Computed values

Q: What does DFT-LDA give for TiAlN2 (space group I-42d)?
A: The density of states N(E) averaged over approximately E_F ± 0.2 eV is 0.583 states/eV per atom.

Task: estimate the DFT-LDA result for C40 TaSi2 (space group P6222).
Answer: density of states N(E) averaged over approximately E_F ± 0.2 eV 0.361 states/eV per atom

Task: estimate the DFT (PBE) result for NaTl-type LiZn (space group Fd-3m) (+1.8% [001]/[110] shear strain).
Answer: density of states N(E) averaged over approximately E_F ± 0.2 eV 0.317 states/eV per atom, average band velocity magnitude at E_F 9.923 10⁵ m/s, energy relative to the unstrained structure 0.604 meV per atom and shearing stress (τ) 0.776 GPa

Task: estimate the LDA+SOC result for La3YN (space group Pm-3m).
Answer: density of states N(E) averaged over approximately E_F ± 0.2 eV 1.037 states/eV per atom